Simulation summary

1. CaZn2O3 in Pmmn, No. 59: PBEsol (remark: doubtful) harmonic mean of the directional hole effective masses 1.276 m_e
2. Cu2HgZrS2Te2 in C2, No. 5, uniaxially strained by -1.5% along [001]: PBEsol (remark: doubtful: the gap is so narrow that the bands may be inverted) harmonic mean of the directional hole effective masses 0.546 m_e
3. Sr3Al2O6 in I4/mmm, +2.4% biaxial strain in the (100) plane: PBEsol harmonic mean of the directional hole effective masses 1.075 m_e, strain energy 7.580 meV per atom, average in-plane stress (tensile positive) 3.836 GPa
4. Na6AsPS8 in Pm, No. 6, uniaxially strained by +1% along [001]: PBEsol (remark: doubtful) harmonic mean of the directional hole effective masses 4.139 m_e